* Co at the Σ9 (111)/(-1-15)[1-10] asymmetric tilt grain boundary in fcc Cu, substituting for Cu, 1.0 solute atoms per nm²: DFT-PBEsol (remark: a lower structure may exist; the solute's site lies off the boundary plane) local magnetic moment on the Co solute 1.28 μB
* Co at the (11-22)[1-100] symmetric tilt grain boundary in hcp Ru, dopant on Ru site, 4.23 dopant atoms/nm²: DFT (LDA) (remark: the functionals differ on the solute's moment) local magnetic moment on the Co solute 0.00 μB